HfWN$_{2}$ [#174] by rSCAN → N(E) within ~0.4 eV of E$_{F}$ 0.151 states/eV per atom
TaSnS2 [P63/mmc], neutral Sn vacancy, 32-atom cell by PBE → N(E) within ~0.4 eV of E$_{F}$ 0.367 states/eV per atom
Fe$_{3}$Co$_{2}$Ni [#123], Cu replacing Fe (Cu$_{Fe}$) (8-fold site), 8.33% Cu-doped, under -3% (001) epitaxial strain by revPBE → N(E) within ~0.4 eV of E$_{F}$ 0.917 states/eV per atom, spin polarization near the Fermi level -63.75 %, net spin magnetic moment per cell 46.92 Bohr magnetons, maximum atom-resolved spin moment 2.814 Bohr magnetons
Ga$_{2}$CO [#156] by LDA → N(E) within ~0.4 eV of E$_{F}$ 0.108 states/eV per atom
MoHfS$_{4}$ [#187], Bi replacing S (Bi$_{S}$) (next to 3 Mo), with 2.78% bismuth by PBE+D3(BJ) → N(E) within ~0.4 eV of E$_{F}$ 0.262 states/eV per atom
TiMoS$_{2}$Te$_{2}$ [#156], Sn replacing Ti (Sn$_{Ti}$), 1/4 substitution by PBE+D2 → N(E) within ~0.4 eV of E$_{F}$ 0.392 states/eV per atom
Au$_{3}$In$_{2}$Ga$_{4}$ [#164], Zn replacing Ga (Zn$_{Ga}$) (10-fold site), with 6.25% zinc by PBEsol → N(E) within ~0.4 eV of E$_{F}$ 0.327 states/eV per atom
Zr$_{2}$CoNiSi$_{4}$ [#6] by r2SCAN → N(E) within ~0.4 eV of E$_{F}$ 0.359 states/eV per atom
Ag$_{5}$Pb$_{2}$O$_{6}$ [#162], Ga replacing Pb (Ga$_{Pb}$), 1/4 substitution by r2SCAN+SOC → N(E) within ~0.4 eV of E$_{F}$ 0.062 states/eV per atom
NbWSe$_{2}$Te$_{2}$ [#187], neutral Cu in an interstitial position (Cu$_{i}$), supercell of 24 atoms by r2SCAN (remark: doubtful) → N(E) within ~0.4 eV of E$_{F}$ 0.319 states/eV per atom
bcc In, substitutional Ag impurity (Ag$_{In}$), 1/32 substitution by PBE (remark: doubtful) → N(E) within ~0.4 eV of E$_{F}$ 0.463 states/eV per atom
1T-TaS$_{2}$ by PBE+D3(BJ) → N(E) within ~0.4 eV of E$_{F}$ 0.439 states/eV per atom
Nb$_{2}$MoWS$_{4}$Se$_{4}$ [#6] by rVV10 → N(E) within ~0.4 eV of E$_{F}$ 0.528 states/eV per atom, mixing energy relative to NbWS$_{2}$Se$_{2}$ and NbMoS$_{2}$Se$_{2}$ in the Pm structure 3.877 meV atom⁻¹
ordered Ta$_{0.5}$Nb$_{0.5}$Al$_{3}$ [#123], neutral Nb vacancy (V$_{Nb}$), supercell of 32 atoms by PBE → N(E) within ~0.4 eV of E$_{F}$ 0.254 states/eV per atom
Si$_{5}$C$_{3}$Sn$_{2}$ [#8] by PBEsol → N(E) within ~0.4 eV of E$_{F}$ 0.199 states/eV per atom
Co [Fm-3m], Cu substituting for Co, 1 in 27 by RPBE → N(E) within ~0.4 eV of E$_{F}$ 1.098 states/eV per atom, spin polarization near the Fermi level -69.11 %, net spin magnetic moment per cell 42.27 Bohr magnetons, maximum atom-resolved spin moment 1.680 Bohr magnetons
VW$_{2}$SiGe$_{5}$ [#8] by r2SCAN → N(E) within ~0.4 eV of E$_{F}$ 0.300 states/eV per atom, mixing energy relative to VW$_{2}$Si$_{6}$ and VW$_{2}$Ge$_{6}$ in the C2/m structure 13.88 meV atom⁻¹
TaNbCN [P3m1], Se substituting for C, 1 in 9 by PBEsol → N(E) within ~0.4 eV of E$_{F}$ 0.363 states/eV per atom
TiGaO3 [R3c] by PBE → N(E) within ~0.4 eV of E$_{F}$ 0.526 states/eV per atom, spin polarization near the Fermi level 92.99 %, maximum atom-resolved spin moment 0.880 Bohr magnetons
Ge7C [P-43m], neutral C vacancy, 32-atom cell by PBE → N(E) within ~0.4 eV of E$_{F}$ 0.300 states/eV per atom
PdCo$_{2}$Si$_{6}$ [#164], Mo replacing Pd (Mo$_{Pd}$), 1/4 substitution by rev-vdW-DF2 → N(E) within ~0.4 eV of E$_{F}$ 0.284 states/eV per atom
ZrTi$_{2}$N$_{3}$ [#164], neutral Zr vacancy (V$_{Zr}$), supercell of 24 atoms by PBE → N(E) within ~0.4 eV of E$_{F}$ 0.355 states/eV per atom
LiAlPI [R3m], Zn substituting for Li, 14.3% Zn by PBE+D4 → N(E) within ~0.4 eV of E$_{F}$ 0.209 states/eV per atom
LaIr$_{3}$Ge$_{2}$ [#191], neutral Ir vacancy (V$_{Ir}$), supercell of 36 atoms by PBEsol → N(E) within ~0.4 eV of E$_{F}$ 0.397 states/eV per atom
Hf2Zr2TiN5 [R-3m], B substituting for N (next to 3 Hf and 3 Zr), 20% B by rSCAN → N(E) within ~0.4 eV of E$_{F}$ 0.383 states/eV per atom
GaAlNAs [#156], neutral Al self-interstitial (Al$_{i}$), supercell of 36 atoms by PBE → N(E) within ~0.4 eV of E$_{F}$ 0.147 states/eV per atom
MgCu2-type ScNi$_{2}$, Fe replacing Ni (Fe$_{Ni}$), 1/16 substitution by r2SCAN → N(E) within ~0.4 eV of E$_{F}$ 0.729 states/eV per atom, spin polarization near the Fermi level -13.07 %, net spin magnetic moment per cell 2.694 Bohr magnetons, maximum atom-resolved spin moment 2.725 Bohr magnetons
ordered Sn$_{0.5}$Ge$_{0.25}$Si$_{0.25}$ [#156], Ga replacing Si (Ga$_{Si}$) (next to 1 Si and 3 Sn), with 25% gallium by PBE → N(E) within ~0.4 eV of E$_{F}$ 0.181 states/eV per atom
C15 LaRu$_{2}$ [#227] by revPBE → N(E) within ~0.4 eV of E$_{F}$ 1.362 states/eV per atom
MgGaN [#129], neutral Ga antisite on the Mg site (Ga$_{Mg}$), supercell of 24 atoms by PBEsol (remark: doubtful) → N(E) within ~0.4 eV of E$_{F}$ 0.113 states/eV per atom
cubic Laves phase NbCr$_{2}$ by TPSS (remark: doubtful: the average over energy may be far from the value at the Fermi level itself, and can even change the other way) → N(E) within ~0.4 eV of E$_{F}$ 1.001 states/eV per atom
Hf$_{2}$TaC$_{3}$ [#164], neutral C vacancy (V$_{C}$) (next to 3 Hf and 3 Ta), supercell of 24 atoms by AM05 → N(E) within ~0.4 eV of E$_{F}$ 0.243 states/eV per atom